{"formula": "tantalum trisulfide", "sg": "#11", "case": "at T = 300 K", "xc": "r2SCAN+rVV10", "frequency below which heat is carried in 100 nm grains (50%) [cm-1]": 55, "frequency below which heat is carried in 100 nm grains (90%) [cm-1]": 227}
{"formula": "TaRuSb", "sg": "#216", "case": "negative charge carriers (e⁻)", "xc": "r2SCAN with spin–orbit coupling", "remark": "The undoped crystal's own electrons and holes change the coefficient by 10 μV/K or more up to 10¹⁸ per cm³ at 900 K, and the second set's often at heavier doping and lower temperature too. Those values hang on the gap, and on giving electrons and holes the same relaxation time. HSE06 gives these bands a gap of 1.27 eV", "Seebeck coefficient at 900 K (doping 1e+18 per cm³) [μV/K]": -350, "Seebeck coefficient at 900 K (doping 1e+19 per cm³) [μV/K]": -405, "Seebeck coefficient at 900 K (doping 1e+20 per cm³) [μV/K]": -226, "Seebeck coefficient at 900 K (doping 1e+21 per cm³) [μV/K]": -108}